Computed values

r2SCAN gives the (110) surface of D022 VNi3 (spin-restricted) a vacuum work function of 4.64 eV. r2SCAN predicts that BaThN2 (P63/mmc) has a bulk elastic modulus of 114 GPa. r2SCAN predicts that MgHfN2 (magnesium hafnium nitride) (I4_1/amd) has a lightest principal electron mass of 0.20 m0, a heaviest principal electron mass of 1.37 m0, an interband spacing to the next-higher band at the electron band edge of 2.40 eV, a closest approach in energy of the next band to the lowest conduction band in the vicinity of the CBM of 2.04 eV, an energy of the lowest opposite-spin conduction state above the conduction band minimum of 0.00 eV and a lowest hole effective mass in any crystal direction of 0.60 m0. Boltzmann equation in r²SCAN predicts that CuZn2AlTe4 (copper zinc aluminum telluride) (I-42m) has a Wigner coherence term as a fraction of the total lattice thermal conductivity at 300 K (r2SCAN, Boltzmann transport) of 0.91 %, a κL,max/κL,min at 300 K (r2SCAN, BTE) of 1.01, a smallest principal value of the lattice thermal conductivity tensor at 300 K from the Boltzmann transport equation with r²SCAN of 11.17 W m-1 K-1, a ⟨Γ/ω⟩ (phonon BTE, r2SCAN, 300 K) of 1.04 %, a r2SCAN BTE lattice thermal conductivity at 300 K, averaged over x, y and z of 11.24 W m-1 K-1 and an average lattice thermal conductivity at 300 K for a grain size of 20 nm (r2SCAN) of 2.17 W m-1 K-1. r2SCAN predicts that the (120) surface of intermetallic Ca5Al2Bi6 (Pbam) has a vacuum work function of 3.75 eV. r2SCAN gives Cu3SiTe4 (I-42m) a D_calc of 5.91 g cm⁻³, a formation energy ΔEcp relative to the most competing phases of -9 meV per atom, a cohesive energy of 3.31 eV/atom and a D(EF) of 0.49 per eV per atom. r²SCAN+U predicts that Ca2Cr2O5 (calcium chromium oxide) (Ima2) has a ΔHf of -2.68 eV/atom. Boltzmann equation in PBEsol gives Ca3GeN3 (R-3) (temperature: 300) an average lattice thermal conductivity at 300 K from the Boltzmann transport equation (PBEsol) of 6.16 W m-1 K-1, a lattice thermal conductivity along the least conductive direction at 300 K (BTE, PBEsol) of 5.81 W m-1 K-1, a PBEsol-BTE phonon thermal conductivity anisotropy factor (maximum/minimum) at T = 300 K of 1.09, a mean relative phonon linewidth at 300 K (BTE, PBEsol) of 1.78 % and a ratio of off-diagonal to total phonon thermal conductivity at 300 K in a PBEsol BTE calculation of 5.85 %. r2SCAN gives monoclinic erbium orthoniobate a shear modulus μ of 66 GPa and a Young's modulus of elasticity of 175 GPa. HSE06 gives GaSiO3 (P-31m) (wavelength: 248) a 248 nm refractive index calculated with the HSE06 hybrid functional of 1.93 and a double refraction at 248 nm calculated from HSE06 hybrid-functional bands of 0.096. r²SCAN+U predicts that CaCuV2O7 (calcium copper vanadium oxide) (P2/c) (remark: the magnetic order is undecided) has a largest site-resolved magnetic moment of 0.71 μ_B, a net magnetization of 0.00 T and an energy of the lowest non-ferromagnetic order relative to the ferromagnetic state of -1 meV per magnetic atom. Boltzmann equation in r²SCAN+U gives LiVOF3 (P21) (remark: without scattering by spins) a r2SCAN+U Boltzmann-transport phonon thermal conductivity anisotropy factor (highest/lowest direction) at T = 300 K of 2.12, a r2SCAN+U BTE phonon thermal conductivity κph in the direction of poorest heat conduction at 300 K of 1.79 W m-1 K-1, a Tr(κph)/3 at 300 K from the phonon Boltzmann equation at the r2SCAN+U level of 3.07 W m-1 K-1 and a r2SCAN+U direction-averaged lattice thermal conductivity κL for 50 nm grains at 300 K of 2.3 W m-1 K-1.